Computed values

Crystal; Symmetry; Case; Method; Result
Al12 Nb1; Im-3; gallium-for-aluminum substitution (GaAl), on 1 of 24 sublattice sites; RPBE; electronic DOS in a window of about ±0.4 eV centered on the Fermi energy 0.460 states/eV per atom
N3 Ti2 Zr1; I4/mmm; neutral titanium-on-zirconium antisite (TiZr), 30-atom supercell; DFT-PBEsol; electronic DOS in a window of about ±0.4 eV centered on the Fermi energy 0.413 states/eV per atom
lonsdaleite-type Sn; -; substitutional antimony (SbSn), on 1 of 36 sublattice sites; DFT-PBEsol; electronic DOS in a window of about ±0.4 eV centered on the Fermi energy 0.248 states/eV per atom
Mo6 Ti1; P-1; neutral carbon at an interstitial site (C_i), 28-atom supercell; DFT-r2SCAN; electronic DOS in a window of about ±0.4 eV centered on the Fermi energy 0.577 states/eV per atom
AlB2-type TiB2; P6/mmm; neutral boron-site vacancy (VB), 24-atom supercell; DFT-PBEsol; electronic DOS in a window of about ±0.4 eV centered on the Fermi energy 0.263 states/eV per atom
As2 Cu1 Y1; P4/nmm; silicon-for-arsenic substitution (SiAs) (8-fold site), on 1 of 16 sublattice sites; DFT-PBEsol; electronic DOS in a window of about ±0.4 eV centered on the Fermi energy 0.213 states/eV per atom
Pt3 Se4 Te2; P-3m1; neutral platinum-site vacancy (VPt) (next to 3 Se and 3 Te), 36-atom supercell; PBE+D3(BJ); electronic DOS in a window of about ±0.4 eV centered on the Fermi energy 0.360 states/eV per atom
Al2 Si2 Sr1; P-3m1; gallium-for-silicon substitution (GaSi), on 1 of 12 sublattice sites; DFT-r2SCAN; electronic DOS in a window of about ±0.4 eV centered on the Fermi energy 0.158 states/eV per atom
N3 Nb1 Ti2; I4/mmm; tin-for-niobium substitution (SnNb), on 1 of 5 sublattice sites; DFT (LDA); electronic DOS in a window of about ±0.4 eV centered on the Fermi energy 0.429 states/eV per atom
Mn1 Te1; P6_3/mmc; arsenic-for-tellurium substitution (AsTe), on 1 of 16 sublattice sites; DFT (LDA); "electronic DOS in a window of about ±0.4 eV centered on the Fermi energy 1.146 states/eV per atom; spin polarisation in the vicinity of the Fermi level -36.73 %; largest on-site spin moment 2.637 Bohr magnetons"
Ge1 Si1 W1; Cm; -; optB88-vdW; electronic DOS in a window of about ±0.4 eV centered on the Fermi energy 0.193 states/eV per atom
Cr1 Mo1 O12 Re2; I4/mmm; -; DFT-r2SCAN; electronic DOS in a window of about ±0.4 eV centered on the Fermi energy 0.232 states/eV per atom
N2 V1 W1; Pmm2; -; DFT (LDA); electronic DOS in a window of about ±0.4 eV centered on the Fermi energy 0.446 states/eV per atom
MgSc2Ga2; P4/mbm; -; DFT-r2SCAN; electronic DOS in a window of about ±0.4 eV centered on the Fermi energy 0.635 states/eV per atom
Al1 Ru1; R-3m; -; DFT (LDA); electronic DOS in a window of about ±0.4 eV centered on the Fermi energy 0.729 states/eV per atom
Co1 Ni1 Si4; C2/m; -; DFT-r2SCAN; electronic DOS in a window of about ±0.4 eV centered on the Fermi energy 0.185 states/eV per atom